| formula | space group | functional | speed of sound (longitudinal, polycrystalline) [km/s] | transverse acoustic velocity v_T in polycrystalline form [km/s] | Debye temperature (elastic) [K] |
|---|---|---|---|---|---|
| Ba2ZrFeO6 | No. 225 | PET-OMat-S (machine-learned potential) | 4.780 | 2.265 | 314.0 |
| TiNiAl4 | No. 38 | PBEsol | 7.149 | 4.052 | 552.0 |
| LiVOsSn | No. 216 | PBEsol | 4.960 | 2.406 | 329.8 |
| Mg2HgZnSeTe3 | No. 8 | PBEsol | 3.421 | 1.669 | 178.5 |
| half-Heusler LiAlSi | - | PBEsol | 8.325 | 5.234 | 665.6 |
| Ca2HfZrSb3P | No. 6 | PBEsol | 4.265 | 2.376 | 268.5 |
| ZrV3C4 | No. 221 | GFN1-xTB (tight binding) | 7.891 | 4.346 | 678.1 |
| Ba2ZrTaO6 | Fm-3m | SevenNet-0 (machine-learned potential) | 5.864 | 3.180 | 430.5 |
| VWNbRu | No. 216 | PET-OMAD-S (machine-learned potential) | 5.546 | 2.873 | 390.0 |
| Mg4GaNbO8 | No. 216 | PET-MAD-S 1.6 (machine-learned potential) | 7.717 | 4.272 | 643.9 |
| WNb2C3 | No. 38 | PBEsol | 7.227 | 3.945 | 589.5 |
| Zn2SnSe3S | No. 8 | PBEsol | 3.588 | 2.069 | 236.6 |
| CaAsPN4 | Cc | PBEsol | 6.179 | 3.529 | 502.3 |
| Ca4Mg2SSe5 | No. 12 | PBEsol | 5.255 | 3.091 | 357.6 |
| Mg3NBi | Pm-3m | PET-OMat-S+D3(BJ) (machine-learned potential) | 5.030 | 2.977 | 384.0 |
| Mg2CdC3N6 | No. 12 | r2SCAN | 6.571 | 3.006 | 445.6 |